DFT results

NaNO2 (space group Imm2) was studied in r²SCAN (remark: signs depend on the cell's orientation), where its second-order nonlinear coefficient d32 equals 3.96 pm/V, its second-order nonlinear coefficient d33 equals 2.44 pm/V and its second-order nonlinear coefficient d31 equals 0.60 pm/V.